DFT results

With vdW-DF2, we obtain for CrIn2Se2S2 in No. 74 (spins alternating (110) planes) (remark: doubtful: it includes the strain energy of another functional's geometry) an energy relative to the ferromagnetic start of 51.67 meV per Cr atom. Calculations on BaMgZnGa2 in I-4m2 with MACE-MPA-0 (machine-learned potential) yield a volume of 25 Å³/atom. Calculations on MgLa2Cu3Al4 in No. 115 with r2SCAN yield a density of states within about 0.2 eV of the Fermi level of 0.627 states/eV per atom. With EAM (force field), we obtain for Pt2Al3 in No. 164 (+1% uniaxial strain along [11-20]) (remark: doubtful: it relaxed to a cell whose proportions differ from the given one's by over 8%) a volume of 16 Å³/atom. With PET-OMat-S (machine-learned potential), we obtain for MoReTe4 in No. 59 (remark: doubtful: it includes the strain energy of another functional's geometry) an energy of formation of -0.1 eV/atom. With PET-OMat-S (machine-learned potential), we obtain for AuSbAs in No. 198 (at 1 GPa) a volume of 23 Å³/atom. With r2SCAN+rVV10, we obtain for an ultrathin sheet of ferric chloride (FeCl3) (remark: not the ground state) an electron affinity of 6.6 eV. With r2SCAN, we obtain for FePd4Au in No. 47 (spins parallel) a net moment of 0.7 μB/atom.